Task: estimate the HSE06 hybrid DFT result for LiCuMgF6 (P42nm).
Answer: calculated minimum vertical gap between the valence and conduction bands 4.12 eV

Q: What does HSE06 hybrid DFT give for UNF (P4/nmm)?
A: The calculated minimum vertical gap between the valence and conduction bands is 2.44 eV.

Q: What does HSE06 hybrid DFT give for Ba3TiS5 (I4/mcm)?
A: The calculated minimum vertical gap between the valence and conduction bands is 2.21 eV and the calculated band gap including spin-orbit coupling is 2.21 eV.

Q: What does r2SCAN+rVV10 give for VU2K2Se6 (C2/m)?
A: The calculated minimum vertical gap between the valence and conduction bands is 0.20 eV and the calculated band gap including spin-orbit coupling is 0.00 eV.

Task: estimate the HSE06 hybrid DFT result for Rb2NaNpCl6 (P21/c).
Answer: calculated minimum vertical gap between the valence and conduction bands 3.82 eV

Q: What does HSE06 hybrid DFT give for PtSr2BaO6 (P21/c)?
A: The calculated minimum vertical gap between the valence and conduction bands is 0.99 eV.

Task: estimate the HSE06 hybrid DFT result for AcAlPuO6 (P312).
Answer: calculated minimum vertical gap between the valence and conduction bands 2.79 eV

Task: estimate the HSE06 hybrid DFT result for Na3Nd2AcTe6 (C2/m) (remark: 4f levels left out).
Answer: calculated minimum vertical gap between the valence and conduction bands 2.36 eV, calculated band gap including spin-orbit coupling 1.66 eV and calculated minimum direct band gap with spin-orbit coupling 2.25 eV

Task: estimate the HSE06 hybrid DFT result for PaHBr6 (P-1).
Answer: calculated minimum vertical gap between the valence and conduction bands 3.33 eV, calculated band gap including spin-orbit coupling 3.13 eV and calculated minimum direct band gap with spin-orbit coupling 3.14 eV

Task: estimate the HSE06 hybrid DFT result for VW2Se2S4 (P3m1).
Answer: calculated minimum vertical gap between the valence and conduction bands 1.39 eV and calculated band gap including spin-orbit coupling 0.70 eV

Q: What does HSE06 hybrid DFT give for TaAg3Ca2O6 (C2/m)?
A: The calculated minimum vertical gap between the valence and conduction bands is 3.26 eV, the calculated band gap including spin-orbit coupling is 3.21 eV and the calculated minimum direct band gap with spin-orbit coupling is 3.24 eV.

Q: What does HSE06 hybrid DFT give for CaScCr2O8 (I-4m2)?
A: The calculated minimum vertical gap between the valence and conduction bands is 1.48 eV.

Task: estimate the GW (G0W0@r2SCAN) result for zinc-blende beryllium oxide.
Answer: calculated minimum vertical gap between the valence and conduction bands 11.14 eV, quasiparticle weight at the valence band maximum 0.83 and CBM quasiparticle weight Z 0.88
Experimentally, BeO (P63mc) has a band gap of 10.59 eV (ground-state structure, not zinc-blende).

Task: estimate the HSE06 hybrid DFT result for SnPb3Br6Cl2 (C2/m).
Answer: calculated minimum vertical gap between the valence and conduction bands 3.00 eV, calculated band gap including spin-orbit coupling 2.15 eV and calculated minimum direct band gap with spin-orbit coupling 2.34 eV

Task: estimate the HSE06 hybrid DFT result for CrMgCaO4F (C2/c).
Answer: calculated minimum vertical gap between the valence and conduction bands 2.64 eV

Task: estimate the r2SCAN meta-GGA result for Ge2ON2 (Imm2).
Answer: calculated minimum vertical gap between the valence and conduction bands 3.60 eV